DFT results

1. ordered Ba$_{1.5}$Sr$_{0.5}$GaSbO$_6$ (P6$_3$mc): r2SCAN net magnetic moment 0.00 μB per atom
2. Rb$_2$TlAsO$_3$ (P2$_1$3): r2SCAN net magnetic moment 0.00 μB per atom